Q: What does r2SCAN+rVV10 give for the band of the O-H stretch of hydrogen-bonded OH bonded to Hf and Si (the lower in wavenumber of 2 such; one mode per cell) at the reacting site after the step O-H* + HfCl4 → O-HfCl3* + HCl on α-quartz SiO2(10-10) with 7.6 vicinal silanols per nm² (cell covering 1.3 square nanometres) (remark: the product may have lower forms)?
A: The ⟨d⟩ of the stretching bonds is 0.985 Å, the Cartesian force constant of the bonded pair projected onto the bond axis is 39.1 eV/Å² and the H···O hydrogen bond distance is 1.82 Å.

Q: What does r2SCAN+rVV10 give for the band of the Si-Si stretch of SiH2 bonded to two Si (mixed with the Si-Si stretch of SiH3 bonded to Si; one mode per cell) at the reacting site after the step Si2H6(g) → Si2H5* + H* (at an adatom and the nearest rest atom (bare Si and bare Si)) on clean, adatom-reconstructed silicon(111)-2×2 surface (cell covering 1.5 square nanometres) (remark: the product may have lower forms)?
A: The ⟨d⟩ of the stretching bonds is 2.348 Å, the Cartesian force constant of the bonded pair projected onto the bond axis is 8.4 eV/Å² and the share of the assigned vibration in the band is 49 %.